formula; symmetry; theory; result
VAgZn₂; P4/mmm; r²SCAN+D3(BJ)-ATM; "resistivity–mean free path product in the basal plane 11.44 10⁻¹⁶ Ω m²; c-axis resistivity–mean free path product 14.58 10⁻¹⁶ Ω m²"
CaRuAl₂; P4/mmm; r²SCAN; "resistivity–mean free path product in the basal plane 16.62 10⁻¹⁶ Ω m²; c-axis resistivity–mean free path product 22.74 10⁻¹⁶ Ω m²"
LaZnSi; P-6m2; PBEsol; "resistivity–mean free path product in the basal plane 14.65 10⁻¹⁶ Ω m²; c-axis resistivity–mean free path product 17.99 10⁻¹⁶ Ω m²"
WPtAu; I4mm; PBEsol; "resistivity–mean free path product in the basal plane 8.496 10⁻¹⁶ Ω m²; c-axis resistivity–mean free path product 12.31 10⁻¹⁶ Ω m²; VRH Poisson's ratio 0.332; polycrystalline longitudinal elastic wave velocity vl 4.309 km s⁻¹; transverse acoustic velocity vT in polycrystalline form 2.163 km s⁻¹; elastic-constant Debye temperature TD 288.2 K"
RhAg; P3̄m1; r²SCAN; "resistivity–mean free path product in the basal plane 7.300 10⁻¹⁶ Ω m²; c-axis resistivity–mean free path product 12.40 10⁻¹⁶ Ω m²"
W₃Mo₂Ru; P4/mmm; PBEsol; "resistivity–mean free path product in the basal plane 7.799 10⁻¹⁶ Ω m²; c-axis resistivity–mean free path product 12.78 10⁻¹⁶ Ω m²; VRH Poisson's ratio 0.336; polycrystalline longitudinal elastic wave velocity vl 5.455 km s⁻¹; transverse acoustic velocity vT in polycrystalline form 2.710 km s⁻¹; elastic-constant Debye temperature TD 365.2 K"
CaY₂SnO; P4/mmm; PBEsol; "resistivity–mean free path product in the basal plane 12.65 10⁻¹⁶ Ω m²; c-axis resistivity–mean free path product 13.63 10⁻¹⁶ Ω m²; VRH Poisson's ratio 0.277; polycrystalline longitudinal elastic wave velocity vl 4.960 km s⁻¹; transverse acoustic velocity vT in polycrystalline form 2.756 km s⁻¹; elastic-constant Debye temperature TD 331.2 K"
ZrGaAl₂; I4/mmm; r²SCAN; "resistivity–mean free path product in the basal plane 14.95 10⁻¹⁶ Ω m²; c-axis resistivity–mean free path product 17.56 10⁻¹⁶ Ω m²"